DFT results

With PBEsol on r2SCAN+rVV10 geometries, we obtain for a free-standing (100) film of 8 cation layers cut from tetragonal (P42/nmc) ZrO2 (indexed on a 3.6 × 3.6 × 5.2 Å cell, with 4 H2O taken up on each face per 37 Å² cell) (remark: the same calculation in r2SCAN+rVV10 missed its lab check; rough, as the bare film leaves this phase) a reaction energy per H2O taken up by the bare film (negative if exothermic) of -1.019 eV.

With HSE06 on r2SCAN+rVV10 geometries, we obtain for an unsupported 2-cation-layer (001) slab cleaved from ferroelectric o-Hf0.5Zr0.5O2 (Pca21) (c-axis polarization, alternating hafnium and zirconium planes, H2O uptake of 2 per 26 Å² per side) (remark: the same calculation in r2SCAN+rVV10 missed its lab check; includes the effect of the field from its faces' net charge; it may have no barrier to the lower form; rough, as the bare film leaves this phase; only metastable) a reaction energy per H2O taken up by the bare film (negative if exothermic) of -0.966 eV.

With r2SCAN+rVV10, we obtain for an unsupported 4-cation-layer (001) slab cleaved from ferroelectric o-HfO2 (Pca21) (polar along c, F⁻ addition (positive face) paired with O-to-F exchange (negative face), 1 of each per cell, in-plane area 26 Å²) (remark: not checked against measurements; rough, as the bare film leaves this phase) an energy change relative to the clean slab per surface charge pair added, with HF uptake and H2O release (negative if favourable) of -1.954 eV.